Calculated properties

In8AsPSb6 [Imm2] / DFT-r2SCAN / energy of mixing from In4AsSb3 and In4PSb3 in the Amm2 structure 0.173 meV/atom